{"compound": "BaSrCaMgCd2Sb2As2", "space_group": "Cm", "system": "2/2 superlattice", "method": "PBEsol", "formation energy per atom [eV per atom]": -0.8}
{"compound": "hexagonal titanium diboride", "method": "AM05", "formation energy per atom [eV per atom]": -1.1, "lab value": "formation enthalpy = -315.9 kJ/mol (hexagonal, 298 K)"}
{"compound": "Ga2AlInSe2S2", "space_group": "P3m1", "system": "1/1 superlattice", "method": "TPSS", "remark": "doubtful: it includes the strain energy of another functional's geometry", "formation energy per atom [eV per atom]": -0.6}
{"compound": "VZnAlGa", "space_group": "Pmm2", "system": "2 + 2 superlattice", "method": "r2SCAN", "formation energy per atom [eV per atom]": -0.2}
{"compound": "Mn2VSi", "space_group": "F-43m", "method": "SevenNet-0 (machine-learned potential)", "formation energy per atom [eV per atom]": -0.4}
{"compound": "CsNaZn2P2", "space_group": "P4mm", "method": "LDA", "remark": "doubtful: it includes the strain energy of another functional's geometry", "formation energy per atom [eV per atom]": -0.4}
{"compound": "Zr2Ge", "space_group": "I4/mcm", "method": "HSE06", "formation energy per atom [eV per atom]": -0.8}
{"compound": "Sn3Ge3S2Se2Te2", "space_group": "Pmm2", "system": "1/1 superlattice", "method": "SG4", "formation energy per atom [eV per atom]": -0.2}